Computed values

crystal; space group; theory; elastic tensor component C33 [GPa]; elastic tensor component C44 [GPa]; isotropic Poisson ratio (VRH); polycrystalline longitudinal sound velocity [km/s]; transverse sound velocity v_t of the polycrystalline aggregate [km/s]; Debye characteristic temperature from elastic data [K]
Zr2TiZn3; P4/mmm; PBEsol; 154.5; 86.35; 0.310; 5.215; 2.736; 355.4
Y5AgIn4; P4/mmm; PBEsol; 81.94; 48.27; 0.310; 3.951; 2.071; 236.0